monoclinic HfO2 (#14), C_O–F_i complex by HSE06 (remark: C_O–F_i(+1) can rearrange into a lower defect; C_O–F_i can rearrange into a lower defect) → metastable (1+/2+) level relative to the valence band maximum 2.86 eV, metastable (1+/2+) level's depth below the conduction band minimum 2.83 eV
monoclinic ZrO2 (P21/c), La on Zr's site next to La on Zr's site by HSE06 (remark: the host may rearrange around La_Zr–La_Zr(0)) → metastable (0/1+) level relative to the valence band maximum 0.19 eV, metastable (0/1+) level's depth below the conduction band minimum 5.01 eV, metastable (1−/0) level relative to the valence band maximum 1.45 eV, metastable (1−/0) level's depth below the conduction band minimum 3.75 eV